Calculated properties

hexagonal Ru (P63/mmc), Mn_Ru-H_i pair, 96-site cell, d_pair = 4.48 Å, 1 host neighbor in common, CN(H–Ru) = 6 / DFT-r2SCAN (remark: not checked against measurements; the functionals find different magnetic states; this functional magnetizes the host in some of these cells, perhaps spuriously) / binding energy E_b (positive values indicate an attractive interaction): -0.005 eV